Simulation summary

Formula, Symmetry, Functional, Lowest optical phonon at the zone centre (negative if imaginary) [cm⁻¹]
ZnHgSTe, Pmm2, LDA, 30.60